Within PBEsol ΔSCF on r²SCAN+rVV10 geometries, an N atom (bonded to 2 C and Hf, and to Hf of the surface) of intact adsorbed HfCp(NMe2)3 on hydroxylated monoclinic HfO2(001), with 7.6 bridging OH per nm² (coverage 0.95 per nm²) (remark: its lab check passed, but had no case like this; partly dissociated, with a bond stretched by over 18%; at best metastable, as a reacted form is lower) is found to have a N 1s BE (vs. E_vac of the adsorbate-free surface, one-point calibration to experiment) of 402.73 eV.
Within HSE06 on r²SCAN geometries, an O atom (bonded to 1 Ga and 2 Zn; 1.79 Å from the defect) at interstitial H (charge -1; as a hydroxyl; nearest metals Zn at 2.4 Å, Ga at 2.4 Å, Zn at 2.4 Å, Zn at 2.7 Å and Ga at 3.1 Å) in a-InGaZnO (In:Ga:Zn = 2:1:3) (remark: such values missed their lab check; a learned potential made the glass; it may ionize in a larger cell; metals trap two of the electrons, and in HSE06 such forms are almost never as stable as charge +1) is found to have an oxygen-17 quadrupolar coupling C_Q of 3.44 MHz.
In/Lu co-doped zinc-blende AlN (8.33% In and 8.33% Lu, as fractions of cation sites) (unstressed, disorder represented by a single Al₄₀In₄Lu₄N₄₈ quasirandom cell) was studied in r²SCAN (remark: not checked against measurements), where its ΔE relative to wurtzite equals 51.5 meV per formula unit.
A C atom (in C3H9Si; bonded to 3 H and Si, and to Ti of the surface) of reacted SiMe3(OMe) (split into C3H9Si (on Si and Ti) and CH3O (on Ti)) on bare, unpassivated (001) surface of the C54 polymorph of TiSi₂ (areal coverage of 0.64 per square nanometer) was studied in r²SCAN ΔSCF on r²SCAN+rVV10 geometries (remark: its lab check passed, but had no case like this; the thin slab distorts; the surface is metastable, as it has a lower form; other products may be lower), where its C 1s core-level binding energy (CLBE, Fermi-level reference, aligned to one measured peak) equals 284.49 eV.
Within r²SCAN+rVV10, the reaction O-AlMe(OH)* + H2O → O-Al(OH)2* + CH4 (co-reactant's ligand exchange; following O-H* + AlMe3 → O-AlMe2* + CH4 and then O-AlMe2* + H2O → O-AlMe(OH)* + CH4; the grafted Al is bonded to one O and one OH of the surface) on α-cristobalite SiO2(101) with 4.9 single silanols per nm² (1.63 nm² cell) (remark: includes a rearrangement of the surface) is found to have a ΔZPE of adsorption prior to reaction of 0.13 eV.
Si₃H₈ on CH₃O-covered, Si-terminated TaSi₂(101̄2) (CH₃O coverage 7.9 nm⁻²) (slab cell with a surface area of 1.53 nm²) was studied in r²SCAN+rVV10//rev-vdW-DF2 (remark: the layer has a lower arrangement that the search missed; the search may have missed a lower arrangement of the layer; may include a further rebuilding of the surface; a rough estimate, and no saddle; the path's top lies elsewhere), where its barrier to passage of the molecule through the surface layer, measured from the gas phase equals 2.11 eV.
the reaction Hf(N(CH3)2)2Cp(NH)* → Hf(N(CH3)2)2(Cp)* + NH* on Hf/N-terminated HfN(100) was studied in RPBE//rev-vdW-DF2 (remark: this method puts whole depositions too far uphill), where its ΔEr (each adsorbed species calculated separately) equals 1.16 eV.
The etch step (*N)2(*NH)Ti(NH2) + HCl(g) → (*N)2(*NH)TiCl + NH3(g) (HCl replacing NH2; Ti in place of the reacting Si atom) on β-Si3N4(0001) with 6.0 NH2 and 6.0 NH per nm² (1.50 nm² cell) was studied in r²SCAN+rVV10 (remark: not checked against measurements), where its relative energy of the separated products (separated reactants = 0) equals -1.35 eV, its ΔE (separated reactants → adsorbed products) equals -1.52 eV and its energy required to desorb the volatile reaction product equals 0.17 eV.
Within HSE06+D3(BJ), the H interstitial near the amorphous Al₂O₃/monolayer WSe₂ interface (depth 0.4 Å in 1L-WSe₂ (from interface 2), 1 O neighbours at q = +1, 1 Al neighbours at q = -1) (remark: one site in one model; includes a wider rearrangement of the stack; not converged with the cell's size; its depth differs with its charge; this method missed its lab check) is found to have a +1/-1 transition energy above the valence-band top of single-layer WSe₂ of 1.27 eV, a (+1/-1) charge transition level relative to the monolayer WSe₂ CBM, measured downward of 0.48 eV, an ε(+1/-1) − E_VBM, a-Al₂O₃ of 3.47 eV and an Ec − E(+1/-1), amorphous Al₂O₃ of 1.97 eV.
Within HSE06//r²SCAN+rVV10, the reaction HF(g) → HF(surface, split or whole) on originally bare (11̄02) face of alpha-Al₂O₃ after uptake of 1.6 HF molecules per square nanometer (1.22 nm² slab cell) (remark: not checked against measurements) is found to have an average ΔE of reaction over the coverage range from zero to the present coverage of -2.03 eV and an interval-averaged reaction energy (coverage from 0.8/nm² to the current coverage) of -2.07 eV.
Within HSE, Sc on Hf's site next to Sc on Hf's site in HfZrO4 [Pc] (an ordered alloy, in its lowest form at each charge) (remark: not checked against measurements) is found to have a minimum principal component of the elastic dipole tensor for q = 0 (positive = expansive) of -1.8 eV, a second-largest principal component of the elastic dipole tensor for charge state 0 (positive if the defect expands the lattice) of 6.7 eV and a highest principal component of the elastic dipole tensor, P_max (charge state 0, positive for expansion of the host) of 10.2 eV.
Within ωB97X-D3(BJ), the gas-phase oxidative addition Rh(C2H4)(acac) + HF → RhH(C2H4)(acac)F (acac: acetylacetonate) is found to have a Hirshfeld partial charge on the Rh atom of the first reactant of 0.33 e, a length of the reacting F–H bond in the second reactant of 0.93 Å, a Mayer bond order (MBO) of the reactive F–H bond in the second reactant of 0.97 and a Hirshfeld atomic charge q(F) in the second reactant of -0.22 e.